Crystal & Method & Remark & Result \\
\hline
Ir/Si(001) stack & r2SCAN & - & interface energy -1.72 J/m² \\
a-Ta$_{0.7}$Si$_{0.3}$O$_{1.43}$N$_{0.61}$/InAlAs$_{2}$ gate stack & dielectric-dependent PBE0 & a learned potential made the glass; this method failed its lab check & calculated insulator gap 4.333 eV \\
LaSc0.75Y0.25O3/CaZrO3 on SrZr0.25Sn0.75O3(001) & a dielectric-dependent hybrid + SOC & this method failed a lab check: barrier for electrons & electron barrier from the first layer into the second -0.678 eV \\
trigonal SnSe$_{2}$(0001)/orthorhombic BaAu$_{2}$P$_{4}$(011) heterojunction & r²SCAN+rVV10 with HSE06 band edges & - & valence offset (film less substrate) -1.01 eV; conduction offset (film less substrate) -0.51 eV \\